First-principles data

r²SCAN run on Sc2Hf2Zr5 [C2/m] finished: elastic stiffness constant C11 = 144 GPa, elastic stiffness constant C12 = 58.7 GPa, elastic stiffness constant C13 = 46.5 GPa, elastic stiffness constant C22 = 144 GPa, elastic stiffness constant C23 = 48.3 GPa, elastic stiffness constant C33 = 144 GPa
r²SCAN run on RhSi3As2 [P1] finished: elastic stiffness constant C24 = -32.3 GPa, elastic stiffness constant C25 = -19.3 GPa, elastic stiffness constant C26 = 11.7 GPa, elastic stiffness constant C34 = 9.9 GPa, elastic stiffness constant C35 = 9.0 GPa, elastic stiffness constant C36 = -8.0 GPa
r²SCAN+U run on Li2CrCl4 [C2/c] finished: elastic stiffness constant C44 = 14.7 GPa, elastic stiffness constant C55 = 14.5 GPa, elastic stiffness constant C66 = 21.1 GPa, elastic stiffness constant C15 = 0.3 GPa, elastic stiffness constant C25 = 1.3 GPa, elastic stiffness constant C35 = 0.2 GPa
r²SCAN+rVV10 run on AgYCaTe2Se [Cmcm] finished: elastic stiffness constant C44 = 15.2 GPa, elastic stiffness constant C55 = 21.2 GPa, elastic stiffness constant C66 = 33.0 GPa